ZnAl<sub>3</sub>ZrN<sub>5</sub> in R3m by HSE -> formation energy -1.29 eV per atom
LiLuSe<sub>2</sub> in R-3m by HSE -> theoretical energy band gap 2.50 eV